[hybrid DFT (HSE06)] rhombohedral MgBeZn2Te4 (#160), biaxially strained by -1.6% in the (10-10) plane: computed energy gap = 2.61 eV
[WC] RhSn2 (Fm-3m): computed energy gap = 0.00 eV; vs experimental value: RhSn2 (C16, I4/mcm): band gap 0 eV (a metal, no gap)
[TASK] tetragonal Al3P2As (#115), under an applied pressure of 1 GPa: computed energy gap = 2.29 eV
[DFT (r2SCAN)] BaSrSn2N4 (I-4), +0.5% uniaxial strain along [110]: computed energy gap = 1.68 eV